Ag$_{2}$BeSnS$_{4}$ (space group I$\bar{4}$2m, #121) was studied in HSE06, where its formation enthalpy equals -0.51 eV atom⁻¹.

Within r2SCAN, a BaLa$_{17}$Sc$_{6}$O$_{36}$($\bar{1}$11) slab (space group P1, #1) is found to have a surface energy of 0.95 J/m^2.

ordered Mg$_{0.5}$Cd$_{0.25}$Zn$_{0.25}$O (space group Pmn2$_{1}$, #31) was studied in DD-RSH-CAM with spin-orbit coupling, where its calculated energy band gap equals 4.78 eV.

orthorhombic YMnO3 (space group Pnma) was studied in r2SCAN+U, where its incompressibility equals 172 GPa.

Within r2SCAN, Cu3PS4 (space group Pmn21) is found to have a G of 39 GPa and a Young's modulus E of 102 GPa.

a FePd$_{4}$(121) slab (space group I4/m, #87) was studied in RPBE (remark: on (121), next to Fe and Pd), where its activation barrier E$_{a}$ for dissociating gaseous N$_{2}$ on the surface, calculated with the RPBE functional equals 2.72 eV, its RPBE dissociative adsorption energy of N$_{2}$ (adjacent fragments) equals 1.60 eV and its RPBE transition-state energy for N$_{2}$ dissociation equals 2.72 eV.

Within r2SCAN, Mg$_{2}$HgSe$_{3}$ (space group Cc, #9) is found to have a cell volume per atom of 27.3 Å3/atom.

Nb$_{2}$Pd$_{3}$Se$_{8}$ (space group Pbam, #55) was studied in r2SCAN, where its G equals 17 GPa and its Young's modulus E equals 42 GPa.

Within r2SCAN+rVV10, tetragonal zircon BiVO$_{4}$ is found to have a formation enthalpy of -2.16 eV atom⁻¹.

Within r2SCAN+rVV10, the neutral Se vacancy in CsSbSe$_{2}$ (space group P2$_{1}$/c, #14) is found to have a vacancy-induced change in total magnetic moment of 0.00 μB.

Within r2SCAN, ZnAlBS$_{4}$ (space group I$\bar{4}$, #82) is found to have an electronic dielectric permittivity ε$_{el}$ (r2SCAN meta-GGA) of 5.18.

InNb$_{3}$O$_{9}$ (space group P2$_{1}$, #4) was studied in r2SCAN+rVV10, where its total magnetic moment per atom equals 0.00 μB/atom.

Within PBEsol, NbMo$_{2}$O$_{6}$ (space group P4$_{2}$/mnm, #136) is found to have an incompressibility of 242 GPa.

NdZnSbO (space group P4/nmm) was studied in HSE06+D3 (remark: 4f moments left out), where its total magnetic moment per atom equals 0.00 μB/atom.

ScRuGa$_{2}$ (space group P2$_{1}$/m, #11) (face: (0 0 1), rich: Ga) was studied in r2SCAN, where its (001) surface energy γ for the lowest-energy termination at the gallium-rich limit equals 1.20 J/m^2 and its work function Φ of the lowest-energy (001) surface termination at the Ga-rich limit equals 3.56 eV.

Within r2SCAN+rVV10, with faces that a learned potential relaxed and DFT didn't, Tl5Cu14Se10 (space group C2/m) is found to have an E$_{f}$ (5 nm NP, from slabs relaxed by MLIP, not DFT) of -0.177 eV atom⁻¹.